First-principles data

LuPtAl in Pnma, structure optimized with r2SCAN, axes chosen so that c > a > b | r2SCAN with spin–orbit coupling + Boltzmann transport with a constant relaxation time (remark: the same calculation in r2SCAN missed its lab check on Hall coefficients for a constant mean free path; the mean Hall coefficient's sign depends on the scattering that is assumed) | ordinary RH (B ∥ a, B → 0, 295 K) 3.40 ×10⁻¹⁰ m³/C | low-field ordinary Hall constant at 295 K for a field applied along the b direction (positive if hole-like) 4.51 ×10⁻¹⁰ m³/C | ordinary Hall coefficient R0 in the low-field limit (T = 295 K, H ∥ c, negative for electrons) 3.62 ×10⁻¹⁰ m³/C | ordinary RH at 295 K (low-field limit, directional average, negative if electron-like) 3.85 ×10⁻¹⁰ m³/C
Y2CH2 in P-3m1, geometry optimized at the r²SCAN level | r2SCAN + Boltzmann transport with a constant relaxation time (remark: this method missed its lab check on Hall coefficients for a constant mean free path; the mean Hall coefficient's sign depends on the scattering that is assumed) | ordinary RH (B ∥ a, B → 0, 295 K) 75.5 ×10⁻¹⁰ m³/C | ordinary Hall coefficient R0 in the low-field limit (T = 295 K, H ∥ c, negative for electrons) 93.7 ×10⁻¹⁰ m³/C | ordinary RH at 295 K (low-field limit, directional average, negative if electron-like) 81.6 ×10⁻¹⁰ m³/C
La2Rh3Si5 in Ibam, at the r2SCAN equilibrium geometry, lattice constants ordered c < a < b | LAK + Boltzmann transport with a constant mean free path (remark: the same calculation in r2SCAN missed its lab check) | ordinary RH (B ∥ a, B → 0, 295 K) -3.88 ×10⁻¹⁰ m³/C | low-field ordinary Hall constant at 295 K for a field applied along the b direction (positive if hole-like) -4.04 ×10⁻¹⁰ m³/C | ordinary Hall coefficient R0 in the low-field limit (T = 295 K, H ∥ c, negative for electrons) -5.44 ×10⁻¹⁰ m³/C | ordinary RH at 295 K (low-field limit, directional average, negative if electron-like) -4.45 ×10⁻¹⁰ m³/C
ZrIrSi in Pnma, r2SCAN structure, axes b < a < c | PBEsol + Boltzmann transport with a constant relaxation time (remark: the same calculation in r2SCAN missed its lab check on Hall coefficients for a constant mean free path; the mean Hall coefficient's sign depends on the scattering that is assumed) | ordinary RH (B ∥ a, B → 0, 295 K) -0.427 ×10⁻¹⁰ m³/C | low-field ordinary Hall constant at 295 K for a field applied along the b direction (positive if hole-like) 2.17 ×10⁻¹⁰ m³/C | ordinary Hall coefficient R0 in the low-field limit (T = 295 K, H ∥ c, negative for electrons) -1.83 ×10⁻¹⁰ m³/C | ordinary RH at 295 K (low-field limit, directional average, negative if electron-like) -0.028 ×10⁻¹⁰ m³/C
body-centered cubic Ta, geometry optimized at the r²SCAN level | r2SCAN + Boltzmann transport with a constant mean free path (remark: this method missed its lab check) | low-field Hall coefficient R0 at T = 295 K 0.939 ×10⁻¹⁰ m³/C
Pt5ZnAs in P4/mmm, geometry optimized at the r²SCAN level | HSE06 + Boltzmann transport with a constant relaxation time (remark: the same calculation in r2SCAN missed its lab check on Hall coefficients for a constant mean free path) | ordinary RH (B ∥ a, B → 0, 295 K) 3.77 ×10⁻¹⁰ m³/C | ordinary Hall coefficient R0 in the low-field limit (T = 295 K, H ∥ c, negative for electrons) 2.80 ×10⁻¹⁰ m³/C | ordinary RH at 295 K (low-field limit, directional average, negative if electron-like) 3.44 ×10⁻¹⁰ m³/C
YNiGe2 in Cmcm, crystal structure from r2SCAN, cell edges a, c, b in order of increasing length | PBEsol + Boltzmann transport with a constant relaxation time (remark: the same calculation in r2SCAN missed its lab check on Hall coefficients for a constant mean free path; a component's sign depends on the scattering that is assumed) | ordinary RH (B ∥ a, B → 0, 295 K) 4.93 ×10⁻¹⁰ m³/C | low-field ordinary Hall constant at 295 K for a field applied along the b direction (positive if hole-like) -0.086 ×10⁻¹⁰ m³/C | ordinary Hall coefficient R0 in the low-field limit (T = 295 K, H ∥ c, negative for electrons) 1.35 ×10⁻¹⁰ m³/C | ordinary RH at 295 K (low-field limit, directional average, negative if electron-like) 2.06 ×10⁻¹⁰ m³/C
HfPdSi in Pnma, structure optimized with r2SCAN, axes chosen so that c > a > b | PBEsol + Boltzmann transport with a constant relaxation time (remark: the same calculation in r2SCAN missed its lab check on Hall coefficients for a constant mean free path; its Fermi surface is small, so slight doping could change this greatly; the mean Hall coefficient's sign depends on the scattering that is assumed) | ordinary RH (B ∥ a, B → 0, 295 K) -123 ×10⁻¹⁰ m³/C | low-field ordinary Hall constant at 295 K for a field applied along the b direction (positive if hole-like) 67.0 ×10⁻¹⁰ m³/C | ordinary Hall coefficient R0 in the low-field limit (T = 295 K, H ∥ c, negative for electrons) 1.59 ×10⁻¹⁰ m³/C | ordinary RH at 295 K (low-field limit, directional average, negative if electron-like) -18.2 ×10⁻¹⁰ m³/C
Y3SnC in Pm-3m, geometry optimized at the r²SCAN level | r2SCAN with spin–orbit coupling + Boltzmann transport with a constant relaxation time (remark: the same calculation in r2SCAN missed its lab check on Hall coefficients for a constant mean free path) | low-field Hall coefficient R0 at T = 295 K -6.47 ×10⁻¹⁰ m³/C
Heusler LuCu2In in Fm-3m, geometry optimized at the r²SCAN level | PBEsol + Boltzmann transport with a constant relaxation time (remark: the same calculation in r2SCAN missed its lab check on Hall coefficients for a constant mean free path; the mean Hall coefficient's sign depends on the scattering that is assumed) | low-field Hall coefficient R0 at T = 295 K -0.038 ×10⁻¹⁰ m³/C
LaIr2As2 in P4/nmm, r2SCAN structure | r2SCAN + Boltzmann transport with a constant relaxation time (remark: this method missed its lab check on Hall coefficients for a constant mean free path) | ordinary RH (B ∥ a, B → 0, 295 K) 3.29 ×10⁻¹⁰ m³/C | ordinary Hall coefficient R0 in the low-field limit (T = 295 K, H ∥ c, negative for electrons) 3.64 ×10⁻¹⁰ m³/C | ordinary RH at 295 K (low-field limit, directional average, negative if electron-like) 3.41 ×10⁻¹⁰ m³/C
Zr5Pt3 in P6_3/mcm, geometry optimized at the r²SCAN level | HSE06 + Boltzmann transport with a constant relaxation time (remark: the same calculation in r2SCAN missed its lab check on Hall coefficients for a constant mean free path; may not be converged; so anisotropic that a polycrystal's value can lie far from the mean) | ordinary RH (B ∥ a, B → 0, 295 K) 0.461 ×10⁻¹⁰ m³/C | ordinary Hall coefficient R0 in the low-field limit (T = 295 K, H ∥ c, negative for electrons) -14.8 ×10⁻¹⁰ m³/C | ordinary RH at 295 K (low-field limit, directional average, negative if electron-like) -4.62 ×10⁻¹⁰ m³/C
LuRe2 in P6_3/mmc, geometry optimized at the r²SCAN level | r2SCAN + Boltzmann transport with a constant relaxation time (remark: this method missed its lab check on Hall coefficients for a constant mean free path; the mean Hall coefficient's sign depends on the scattering that is assumed) | ordinary RH (B ∥ a, B → 0, 295 K) 0.064 ×10⁻¹⁰ m³/C | ordinary Hall coefficient R0 in the low-field limit (T = 295 K, H ∥ c, negative for electrons) 6.26 ×10⁻¹⁰ m³/C | ordinary RH at 295 K (low-field limit, directional average, negative if electron-like) 2.13 ×10⁻¹⁰ m³/C
SrPdSi in P2_13, geometry optimized at the r²SCAN level | HSE06 + Boltzmann transport with a constant mean free path (remark: the same calculation in r2SCAN missed its lab check) | low-field Hall coefficient R0 at T = 295 K 11.7 ×10⁻¹⁰ m³/C
Ni3Sn in P6_3/mmc | r2SCAN + Boltzmann transport with electron-phonon scattering (remark: this method missed its lab check on Hall coefficients for a constant mean free path; so anisotropic that a polycrystal's value can lie far from the mean) | ordinary RH (B ∥ a, B → 0, 295 K) -0.659 ×10⁻¹⁰ m³/C | ordinary Hall coefficient R0 in the low-field limit (T = 295 K, H ∥ c, negative for electrons) 1.81 ×10⁻¹⁰ m³/C | ordinary RH at 295 K (low-field limit, directional average, negative if electron-like) 0.163 ×10⁻¹⁰ m³/C
Mo2Ni6P3 in Pmmn, r2SCAN structure, axes a < c < b | PBEsol + Boltzmann transport with a constant relaxation time (remark: the same calculation in r2SCAN missed its lab check on Hall coefficients for a constant mean free path) | ordinary RH (B ∥ a, B → 0, 295 K) 0.738 ×10⁻¹⁰ m³/C | low-field ordinary Hall constant at 295 K for a field applied along the b direction (positive if hole-like) 7.38 ×10⁻¹⁰ m³/C | ordinary Hall coefficient R0 in the low-field limit (T = 295 K, H ∥ c, negative for electrons) 2.12 ×10⁻¹⁰ m³/C | ordinary RH at 295 K (low-field limit, directional average, negative if electron-like) 3.41 ×10⁻¹⁰ m³/C